First-principles data

We ran PBEsol+SOC on Ni substituting for Fe (site 2 of 2) in Fe2CoPt3 in P4/mmm (25% Ni) and found that its density of states within about 0.4 eV of the Fermi level is 1.128 states/eV per atom, its net spin moment of the cell is 14.75 μB, its largest spin moment on one atom is 2.880 μB and its largest orbital moment on one atom, in size is 0.094 μB.
When W(Ti) in titanium tantalum niobium carbide (TiTa2Nb5C4) in P3m1 (1 in 4) is calculated with HISS, the density of states within about 0.4 eV of the Fermi level is 0.210 states/eV per atom.
We ran PBEsol on the Ti-Zn-Al compound Ti5ZnAl4 in P4/mmm and found that its density of states within about 0.4 eV of the Fermi level is 0.905 states/eV per atom.
We ran r2SCAN+rVV10 on a vanadium dopant on a Mo site (4-fold site) in molybdenum ruthenium cobalt silicide (MoRuCoSi3) in R3m (1 in 6) and found that its density of states within about 0.4 eV of the Fermi level is 0.337 states/eV per atom.
When the Pd-Ni-Ag compound Pd6NiAg in P4/mmm is calculated with TM, the density of states within about 0.4 eV of the Fermi level is 1.208 states/eV per atom, the spin polarisation near the Fermi level is -33.16 % and the largest spin moment on one atom is 0.988 μB.
When the Sc-Hf-Zn compound Sc3HfZn4 in P4/mmm is calculated with LDA, the density of states within about 0.4 eV of the Fermi level is 0.824 states/eV per atom.
We ran PBEsol on N substituting for O (next to 2 Cu) in Ba2CuO3 in Immm (1 in 15) and found that its density of states within about 0.4 eV of the Fermi level is 0.192 states/eV per atom.
When neutral V(Pt) (next to 1 As and 7 Pt) in barium platinum arsenide (Ba2Pt8As) in Cm (33-atom cell) is calculated with r2SCAN, the density of states within about 0.4 eV of the Fermi level is 0.514 states/eV per atom.
We ran HSE06 on barium indium telluride (Ba2InTe4) in P21/m (remark: doubtful) and found that its density of states within about 0.4 eV of the Fermi level is 0.012 states/eV per atom.
When Au5AgSb in P4/mmm is calculated with vdW-DF2, the density of states within about 0.4 eV of the Fermi level is 0.348 states/eV per atom.
We ran mBEEF on Sc4GeSe3 in I4/mmm and found that its density of states within about 0.4 eV of the Fermi level is 0.408 states/eV per atom.
We ran r2SCAN+D3(BJ)-ATM+SOC on the Pt-Au-Ag compound PtAuAg2 in Pmm2 and found that its density of states within about 0.4 eV of the Fermi level is 0.375 states/eV per atom.